crystal & symmetry & system & functional & remark & result \\
\hline
amorphous Al$_2$O$_3$ with a surface OH density of 7.2 nm⁻² & - & surface Al atom (bonded to 4 O, and to C of the adsorbate; 1.5 Å below the adsorbate-free surface's top heavy atom) beside reacted InMe3 (split into C2H6In (on O) and CH3 (on Al)), at a coverage of 0.90/nm² & r²SCAN on r²SCAN+rVV10 geometries & one small patch, and a learned potential made the glass; the surface is metastable, as it has a lower form; other products may be lower & Q$_{Bader}$ of Al (ground state) 2.46 e; QTAIM charge of Al in the presence of the core hole, including the hole's charge 2.75 e \\
clean Ir(111) & - & Al atom (in AlCl2; bonded to 2 Cl, and to 3 Ir of the surface) of the adsorbed product of the step AlCl3 → AlCl2* + Cl*, at a coverage of 0.98/nm² & r²SCAN on r²SCAN+rVV10 geometries & the product may have lower forms & Q$_{Bader}$ of Al (ground state) 2.20 e; QTAIM charge of Al in the presence of the core hole, including the hole's charge 1.63 e; Bader electrons gained by the adsorbate upon core-hole creation (overestimates the charge transfer) 1.39 \\
CoSi$_2$ & Fm$\bar{3}$m, cubic & Al hopping between interstitial positions & r2SCAN & - & q$_{Bader}$(Al) at the transition state 2.14 e; magnetic moment of Al at the transition state 0.0 μB; saddle-point relaxation volume 16.9 Å3; shortest Al-Si interatomic distance at the saddle point 2.35 Å; shortest Al-Co interatomic distance at the saddle point 2.66 Å \\
Al_W in a-W$_2$N & - & averaged over the different sites & r2SCAN & a learned potential made the glass & Bader charge of Al 1.71 e; Bader region volume of the Al atom 6.9 Å3; μ(Al) 0.0 μB; distance between Al and the closest atom 2.41 Å \\
H–Si(100)(2×1) with one Si–H bond per dimer atom & - & Al atom (in C2H6Al; bonded to 2 C, and to Si of the surface) of the adsorbed product of the step Si-H* + AlMe3 → Si-AlMe2* + CH4, at a coverage of 0.85/nm² & r²SCAN on r²SCAN+rVV10 geometries & the product may have lower forms & Q$_{Bader}$ of Al (ground state) 2.12 e; QTAIM charge of Al in the presence of the core hole, including the hole's charge 1.39 e; Bader electrons gained by the adsorbate upon core-hole creation (overestimates the charge transfer) 1.19 \\
amorphous Al2O3 between W(110) electrodes with 6.2 more O per nm² & - & Al atom (bonded to 5 O at 1.82 to 2.02 Å; 4.6 Å into the amorphous Al2O3 from the electrode's outer plane) in a stack & r2SCAN & one small model of the interface; the stack has a lower, rebuilt form & topological (Bader) charge of Al in the ground state 2.60 e; electron gain on the core-hole atom in bands within about 1 eV of the Fermi level 0.07 \\
AlN & - & Se-for-N substitution (SeN), in the q = +1 charge state & r2SCAN & - & mean Bader charge per atom for 4 Al atoms lying 2.3 Å from the defect center 2.37 e; mean Bader charge per atom for 3 N atoms lying 3.1 Å from the defect center -2.39 e; Bader charge of one Al atom 3.2 Å from the defect center 2.40 e; mean Bader charge per atom for 8 N atoms lying 3.2 Å from the defect center -2.39 e; Bader charge of one N atom 4.8 Å from the defect center -2.42 e \\
Mo$_2$C & Pbcn, orthorhombic & Al hopping between interstitial positions, a < c < b & r2SCAN & - & q$_{Bader}$(Al) at the transition state 1.83 e; magnetic moment of Al at the transition state 0.0 μB; saddle-point relaxation volume 14.5 Å3; shortest Al-C interatomic distance at the saddle point 2.14 Å; shortest Al-Mo interatomic distance at the saddle point 2.30 Å \\
alpha-quartz SiO$_2$ & P3$_2$21, trigonal & As-Al pair (AsSi–AlSi), charge 0, atom: Al with 4 O at 1.71 to 1.81 Å, part of the defect & r2SCAN & - & QTAIM atomic charge of Al in the ground state 2.49 e \\
clean NiAl(110) surface & - & surface Al atom (bonded to 6 Ni and 4 Al, and to O of the adsorbate; level with the adsorbate-free surface's top heavy atom; one of 2 alike) beside reacted N2O (split into N2 (on Ni) and O (on Al and Ni)), at a coverage of 1.08/nm² & r²SCAN on r²SCAN+rVV10 geometries & other products may be lower & Q$_{Bader}$ of Al (ground state) 1.82 e; QTAIM charge of Al in the presence of the core hole, including the hole's charge 0.64 e \\
an extra Al atom in amorphous Mo2C & - & relaxed from the largest voids, mean over sites & r2SCAN & a learned potential made the glass & electrons lost by Al at its resting site (Bader analysis) 1.76 e; volume assigned to aluminum at rest by Bader partitioning of the charge density 6.0 Å3; magnetic moment of Al at its equilibrium site 0.0 μB; first-neighbour distance of the Al atom at its local energy minimum 2.12 Å \\
an extra Al atom in amorphous Na2Si2O5 & - & charge 0, mean over cells' lowest sites & r2SCAN & a learned potential made the glass; charge or spin leaves the guest in some cells & Bader charge of Al 2.59 e; net magnetic moment (spin) 1 μB \\
clean RuAl(110) surface & - & surface Al atom (bonded to 6 Ru and 2 Al, and to N and Ta of the adsorbate; 0.2 Å above the adsorbate-free surface's top heavy atom) beside reacted Ta(NMe2)5 (split into C8H24N4Ta (on Al and Ru), C2H5N (on Al and Ru) and H (on Ru)), at a coverage of 1.00/nm² & r²SCAN on r²SCAN+rVV10 geometries & other products may be lower & Q$_{Bader}$ of Al (ground state) 1.87 e; QTAIM charge of Al in the presence of the core hole, including the hole's charge 0.60 e \\
clean Al(111) & - & surface Al atom (bonded to 9 Al, and to N of the adsorbate; 0.3 Å above the adsorbate-free surface's top heavy atom) beside intact adsorbed aniline, at a coverage of 0.91/nm² & r²SCAN on r²SCAN+rVV10 geometries & - & Q$_{Bader}$ of Al (ground state) 0.50 e; QTAIM charge of Al in the presence of the core hole, including the hole's charge -0.79 e \\
Al atom dissolved interstitially in amorphous CaMgSi$_2$O$_6$ & - & total charge +3, sample mean over the set of cells & r2SCAN & a learned potential made the glass & Q$_{Bader}$(Al) at the saddle point of the migration path 2.57 e; transition-state total magnetic moment for migration 0 μB; nearest-neighbour distance of Al at the migration saddle point 1.71 Å; strain energy of the amorphous host at the migration saddle point 7.15 eV \\
InGaZnO$_4$ & P2/m, monoclinic & Al-Al pair (AlZn–AlGa), Ga and Zn ordered in rows, charge +1, atom: Al with 5 O at 1.82 to 2.06 Å, part of the defect & r2SCAN & - & QTAIM atomic charge of Al in the ground state 2.50 e \\
TaC & Fm-3m & Al on C's site & r2SCAN & - & Bader charge on Al 0.51 e; Al magnetic moment 0.0 μB; relaxation volume 11.9 Å3; d$_{min}$(Al-Ta) 2.43 Å \\
Al atom dissolved interstitially in amorphous TaN & - & starting positions at the largest voids, after relaxation, mean over sites & r2SCAN & a learned potential made the glass & electrons lost by Al at the lowest-barrier hop's transition state (Bader analysis) 2.27 e; Al Bader volume in the transition state for the lowest-barrier migration hop 4.8 Å3; magnetic moment of Al at the easiest hop's saddle 0.0 μB; first-neighbor distance of Al at the saddle of the hop with the lowest activation energy 1.85 Å \\
Al atom dissolved interstitially in amorphous HfO$_2$ & - & total charge +3, sample mean over the set of cells & r2SCAN & a learned potential made the glass & Bader charge on the aluminum (Al) atom before migration 2.59 e; N↑ − N↓ in the initial state of migration 0 μB; distance between Al and the closest neighboring atom in the initial configuration for migration 1.81 Å; network deformation energy of the glass in the initial configuration of the diffusion hop 5.42 eV \\
Al atom dissolved interstitially in amorphous SiO$_2$ & - & defect charge +1, energetically preferred site of each cell, arithmetic mean over cells & r2SCAN & a learned potential made the glass & Bader charge of Al 2.52 e; net magnetic moment (spin) 0 μB \\
one Al atom on free-standing monolayer 1H-WS2 with a vacancy of one W and three of its S neighbours (cut from the upper face) & - & where it lands from above & r²SCAN+rVV10 & - & Bader charge of Al 1.97 e; local magnetic moment on the Al atom from Hirshfeld partitioning 0.06 μB; net magnetic moment (spin) 1 μB; d$_{min}$(Al–S) 2.27 Å; d$_{min}$(Al–W) 2.71 Å \\
Al atom dissolved interstitially in amorphous Ru$_{70}$Ta$_{30}$ & - & starting positions at the largest voids, after relaxation, mean over sites & r2SCAN & a learned potential made the glass & electrons lost by Al at its resting site (Bader analysis) 1.80 e; volume assigned to aluminum at rest by Bader partitioning of the charge density 6.1 Å3; magnetic moment of Al at its equilibrium site 0.0 μB; first-neighbour distance of the Al atom at its local energy minimum 2.46 Å \\
Mo & Im$\bar{3}$m, cubic & substitutional Al dopant (AlMo) & r2SCAN & - & Bader charge on Al 1.04 e; Al magnetic moment 0.0 μB; relaxation volume -1.5 Å3; d$_{min}$(Al-Mo) 2.76 Å \\
WN & Pm-3m & Al migration by the interstitial mechanism & r2SCAN & a structure wasn't relaxed in its final electronic state & q$_{Bader}$(Al) at the transition state 2.55 e; magnetic moment of Al at the transition state 0.01 μB; saddle-point relaxation volume 17.1 Å3; shortest Al-N interatomic distance at the saddle point 1.84 Å \\
Si$_3$N$_4$(0001) (β phase, NH$_2$: 6.0 nm⁻², NH: 6.0 nm⁻²) & - & Al atom (in C2H11AlHfN3; bonded to 2 N and 2 C) of the adsorbed product of the step Hf-N-H* + AlMe3 → Hf-N-AlMe2* + CH4 (earlier: HfCl4 binds at N-H and loses Cl as HCl, then NH3 replaces the grafted group's Cl with NH2, releasing HCl (three times)), at a coverage of 0.67/nm² & r²SCAN on r²SCAN+rVV10 geometries & the product may have lower forms & Q$_{Bader}$ of Al (ground state) 2.34 e; QTAIM charge of Al in the presence of the core hole, including the hole's charge 2.50 e; Bader electrons gained by the adsorbate upon core-hole creation (overestimates the charge transfer) 0.16 \\
Ta$_4$N$_5$ & I4/m, tetragonal & Al hopping between interstitial positions & r2SCAN & - & q$_{Bader}$(Al) at the transition state 2.54 e; magnetic moment of Al at the transition state 0.0 μB; saddle-point relaxation volume 12.5 Å3; shortest Al-N interatomic distance at the saddle point 1.88 Å \\
Ge & - & O-Al pair (O$_{i}$–Al$_{Ge}$), at the measured lattice, charge -1, atom: Al with 1 O at 1.69 Å and 3 Ge at 2.41 to 2.43 Å, part of the defect & r2SCAN & - & QTAIM atomic charge of Al in the ground state 2.07 e \\
NiSi & Pnma & Al migration by the vacancy mechanism, on Si's site, paired with a vacancy of Si, axes b < a < c & r2SCAN & - & q$_{Bader}$(Al) at the transition state 2.04 e; magnetic moment of Al at the transition state 0.0 μB; saddle-point relaxation volume 0.8 Å3; shortest Al-Ni interatomic distance at the saddle point 2.31 Å; shortest Al-Si interatomic distance at the saddle point 2.55 Å \\